Computed values

Ga2BN3 (space group Amm2); rev-vdW-DF2; mean electron effective mass: 0.42 electron masses